Simulation summary

At the RPBE level, Ho$_2$RuPt(0 1 0) (#71) shows a RPBE E$_{ads}$(N$_2$, molecular) of -0.99 eV.